{"formula": "SnC2O4 (tin(II) oxalate)", "sg": "C2/c, #15", "case": "point defect P_C, on 1 of 12 sublattice sites", "xc": "rVV10", "substitutional energy [eV]": 0.00}
{"formula": "Ti2IrAl3", "sg": "P63/mmc, #194", "case": "point defect Ag_Ir, on 1 of 6 sublattice sites", "xc": "PET-OMat-S (machine-learned potential)", "substitutional energy [eV]": 2.15}
{"formula": "L10 NiPt", "case": "point defect Si_Pt, on 1 of 16 sublattice sites", "xc": "r2SCAN", "remark": "doubtful", "substitutional energy [eV]": -0.90}
{"formula": "MnZn2WO6", "sg": "R3, #146", "case": "point defect Bi_Mn, on 1 of 4 sublattice sites", "xc": "r2SCAN", "remark": "not the ground state", "substitutional energy [eV]": 3.66}
{"formula": "IrSn", "sg": "P-3m1, #164", "case": "point defect Co_Ir, on 1 of 18 sublattice sites", "xc": "HSE06", "remark": "doubtful: it includes the strain energy of another functional's geometry", "substitutional energy [eV]": 1.34}
{"formula": "D022 vanadium trialuminide", "case": "point defect Ga_Al (site 1 of 2), on 1 of 27 sublattice sites", "xc": "SevenNet-l3i5 (machine-learned potential)", "substitutional energy [eV]": 0.01}
{"formula": "Cu3Au-type Pt3In", "case": "point defect W_In, on 1 of 8 sublattice sites", "xc": "PBEsol", "substitutional energy [eV]": -0.52}
{"formula": "In3Ga3As2Sb4", "sg": "P3m1", "case": "Cd substituting for In (site 1 of 3), 1 in 9", "xc": "PBEsol", "substitutional energy [eV]": 0.34}
{"formula": "Ca2Cu3ZnGa4", "sg": "P-4m2, #115", "case": "point defect Sn_Ga (site 3 of 3), on 1 of 16 sublattice sites", "xc": "optB88-vdW", "remark": "doubtful: it includes the strain energy of another functional's geometry", "substitutional energy [eV]": 0.28}
{"formula": "LaCuO3", "sg": "R-3c", "case": "Ge substituting for Cu, 1 in 8", "xc": "PBEsol", "remark": "doubtful", "substitutional energy [eV]": -3.48}
{"formula": "ZrNi4Ag", "sg": "F-43m, #216", "case": "point defect Au_Ag, on 1 of 4 sublattice sites", "xc": "r2SCAN", "substitutional energy [eV]": -0.68}
{"formula": "MnPt2Se6", "case": "point defect As_Se (next to 1 Mn and 2 Pt) in a sheet, on 1 of 18 sublattice sites", "xc": "PET-OMat-S (machine-learned potential)", "substitutional energy [eV]": 0.82}
{"formula": "VIr8Ni2", "sg": "P-1", "case": "Pd substituting for Ir (site 4 of 4), 1 in 24", "xc": "HSE06", "remark": "doubtful: it includes the strain energy of another functional's geometry", "substitutional energy [eV]": 0.47}
{"formula": "Mg5Pd6Sn", "sg": "P2/m, #10", "case": "point defect Zn_Pd (next to 7 Mg, 6 Pd and 1 Sn), on 1 of 12 sublattice sites", "xc": "WC", "remark": "doubtful: it includes the strain energy of another functional's geometry", "substitutional energy [eV]": 1.10}
{"formula": "Sc3In3Ga2N8", "sg": "P2/m", "case": "Sn substituting for Ga (site 2 of 2), 1 in 4", "xc": "r2SCAN", "substitutional energy [eV]": 1.69}
{"formula": "ScFe4Ga", "sg": "F-43m, #216", "case": "point defect W_Sc, on 1 of 4 sublattice sites", "xc": "OFR2", "remark": "doubtful: it includes the strain energy of another functional's geometry", "substitutional energy [eV]": 1.04}
{"formula": "Rb2LiAs", "sg": "Cmcm, #63", "case": "point defect Cd_Li, on 1 of 8 sublattice sites", "xc": "vdW-DF-cx", "remark": "doubtful: it includes the strain energy of another functional's geometry", "substitutional energy [eV]": 0.80}
{"formula": "CuBiHfS4", "sg": "Imma, #74", "case": "point defect Ti_Hf, on 1 of 4 sublattice sites", "xc": "HSE06", "substitutional energy [eV]": 1.07}
{"formula": "Fe4CoGa", "sg": "P4/mmm", "case": "Zn substituting for Ga, 1 in 4", "xc": "PBEsol", "substitutional energy [eV]": 0.52}
{"formula": "As2SSe2", "sg": "C2/m, #12", "case": "point defect I_Se (3-fold site), on 1 of 12 sublattice sites", "xc": "rVV10", "substitutional energy [eV]": 0.05}
{"formula": "ZrNi2Si2", "sg": "I4/mmm, #139", "case": "point defect Pd_Zr, on 1 of 5 sublattice sites", "xc": "r2SCAN+rVV10", "remark": "doubtful: it includes the strain energy of another functional's geometry", "substitutional energy [eV]": 3.24}
{"formula": "WGeSi", "sg": "Fmm2, #42", "case": "point defect Ni_Si (site 2 of 3), on 1 of 12 sublattice sites", "xc": "SevenNet-l3i5 (machine-learned potential)", "substitutional energy [eV]": 0.86}
{"formula": "NbIr", "sg": "P4/mmm", "case": "Ca substituting for Ir, 1 in 16", "xc": "PBEsol", "substitutional energy [eV]": 3.40}
{"formula": "SrTa3O6", "sg": "R3m, #160", "case": "point defect W_Ta, on 1 of 15 sublattice sites", "xc": "PET-MAD-S 1.6 (machine-learned potential)", "substitutional energy [eV]": 2.16}